With DFT (r2SCAN), we obtain for W replacing Ga in zincblende GaSb (space group F-43m) (q = +1, 2 unpaired spins) an off-center displacement of W of 0.00 Å.